Computed values

monoclinic HfO₂, Ba_{Hf}-W_{Hf} complex, in its lowest form at each charge by HSE06 hybrid DFT (remark: not checked against measurements) => lowest principal value of the force dipole tensor at defect charge q = 0 (positive when it dilates the crystal) 11.8 eV, middle principal value of the elastic dipole tensor Pij at q = 0 (positive = expands the crystal) 22.6 eV, largest eigenvalue of the defect force-dipole tensor at charge 0 (positive when the defect expands the lattice) 33.1 eV
glassy GeSe₂, one NH3 molecule, at one cell's bottleneck, centred 2.56 Å from the nearest atom of the undisturbed glass, closest contact H to Se 2.45 Å by PBE0-D3(BJ) on r²SCAN+rVV10 geometries (remark: not checked against measurements; a learned potential made the glass; a lower path may be missing) => permeation activation energy EP (maximum along the most favorable pathway through the glass, measured from the free gas) 0.17 eV, percolation barrier for diffusion through the glass, measured from the deepest site 0.89 eV
RuAl [Pm3̄m], interstitial-interstitial C–O complex, CsCl type structure, 108-site supercell, 3.66 Å apart, sharing no host neighbours, C beside 2 Al and 4 Ru, O beside 2 Al and 2 Ru by RPBE on rescaled r²SCAN geometries (remark: not checked against measurements) => binding energy of the complex (positive if association is favoured) -0.101 eV
AlN [P6₃mc], interstitial H at the ⟨a+c⟩ mixed TD, Burgers vector 1/3⟨11-23⟩, line along [0001], glide plane (1-100), lowest core structure found, one defect per 10.0 Å of line by dielectric-dependent r²SCAN hybrid on r²SCAN geometries (remark: the same calculation in r2SCAN missed its lab check in Si; may not be converged with the cell's size) => dislocation binding energy of the defect with charge +1, positive if attractive 2.27 eV
AlH(CH3)2 adsorbed on Al-terminated Al3Ti(110) precovered with 3.6 CH3CH(CH3)O per nm², 1.4 nm² cell by rev-vdW-DF2 (remark: the layer rearranges into a higher form than its reference, and a lower one may exist; an adsorbed state may be short-lived) => q_Bader(ads) 0.00 e, Δφ on adsorption 0.45 eV, highest unscaled harmonic adsorbate frequency ω_max 3016 cm-1
single Mo adatom on uncoated GaAs(110) by HSE06//r²SCAN+rVV10 (remark: the same calculation in r2SCAN+rVV10 missed its lab check on barriers; the adatom is metastable, as it's lower once it enters or rearranges the surface; it may sink or react before it hops; it lies within the top layers, so is no ordinary adatom; assumes that the spin changes freely along the path; functionals disagree on its spin) => lowest hopping diffusion barrier 0.759 eV
interstitial H in amorphous In-Si-Zn oxide (In:Si:Zn = 3:1:2), charge -1, with H bonded to Zn at 1.68 Å, In at 1.84 Å, and 2.73 Å from the nearest O by r2SCAN meta-GGA (remark: a learned potential made the glass; this method's wavenumbers just missed their lab check) => highest harmonic vibrational frequency of H 1708 cm-1, Bader charge on H -0.43 e
hydroxylated anatase TiO₂(001) surface (4.7 terminal OH/nm²), N atom (in C5H9N2, which has no bond to the surface; bonded to 3 C; one of 2 alike) of reacted 1,3-dimethylimidazol-2-ylidene (turned into C5H9N2 (with H from the slab, with no bond to the surface)), coverage 0.78 per nm² by HSE06 ΔSCF on r²SCAN+rVV10 geometries (remark: not checked against measurements; the real surface's full reconstruction is left out; other products may be lower) => N 1s BE shift referenced to N bonded to 3 C in the free 1,3-dimethylimidazol-2-ylidene molecule 2.12 eV
hydroxylated wurtzite ZnO(0001), with 5.6 bridging OH per nm², surface Zn atom (bonded to 3 O, and to F of the adsorbate; 1.4 Å below the adsorbate-free surface's top heavy atom) beside reacted ClF3 (split into ClF2 (on O and Zn) and F (on Zn)), coverage 0.92 per nm² by r²SCAN ΔSCF on r²SCAN+rVV10 geometries (remark: its lab check passed, but had no case like this; the slab has an unscreened polarization field; the slab's own field lowers the top's lines by roughly 0.2 eV against the substrate's; other products may be lower) => Zn 2p3/2 binding energy shift relative to the substrate peak 0.38 eV, initial-state Zn 2p3/2 chemical shift referenced to the substrate signal 0.11 eV
interstitial Rh in amorphous GeSe, charge 0, mean over cells' lowest sites by r2SCAN meta-GGA (remark: not checked against measurements; a learned potential made the glass) => solution energy with respect to elemental bulk Rh -0.88 eV, dissolution energy with respect to a free Rh atom -6.29 eV
individual cobalt adatom on a two-monolayer pseudomorphic nickel film on Cu(111) by r²SCAN+rVV10 (remark: this method missed its lab check on metal adatoms; the added element's arrangement is assumed) => E_ads (vs. isolated atom, negative = bound) -3.632 eV
non-crystalline Ga₂O₃, O atom (bonded to 3 Ga; 3.69 Å from the defect) at an O vacancy holding one H (charge +1; as H on metal; the missing O was bonded to 3 Ga; nearest metals Ga at 1.9 Å, Ga at 1.9 Å, Ga at 2.2 Å, Ga at 3.2 Å and Ga at 3.4 Å) by r2SCAN meta-GGA (remark: such values missed their lab check; a learned potential made the glass) => ¹⁷O quadrupole coupling C_Q (eQV_zz/h) 6.78 MHz, ηQ 0.34